Within r²SCAN, carbon at the Σ7 (321)[-111] symmetric tilt grain boundary in body-centered cubic tungsten (most energetically favourable site, 1 impurity atom per 0.94 nm²) is found to have a shortest C-W distance from the solute of 2.08 Å, a Bader charge of the C solute of -1.52 e and a Voronoi volume of the C solute of 11.9 Å³.